Computed values

formula; symmetry; case; method; paramagnet's largest lasting local moment along one axis by DMFT [μB]
bunsenite (NiO); -; double counting: following, bands: r2scan, kelvin: 600; r2SCAN+DMFT at 600 K, paramagnetic; 1.88
BaSr7Ti4Tc4O24; P4/mmm; double counting: following, kelvin: 600; r2SCAN+DMFT at 600 K, paramagnetic; 2.45